PBEsol gives Zn<sub>8</sub>S<sub>6</sub>TeSe (Pm) an electron effective mass of 0.14 m_e.
PBEsol predicts that YNiAl3 (Pnma) (+0.75% uniaxial strain along [010]) has a volume of 17 Å³/atom.
PBEsol+SOC predicts that MgFeSn (P4/nmm) (collinear uudd ordering) has a largest spin moment on one atom of 2.028 μB and a largest orbital moment on one atom, in size of 0.105 μB.
PBEsol predicts that TaMo2Si2C5 (P3m1) has a volume of 12 Å³/atom.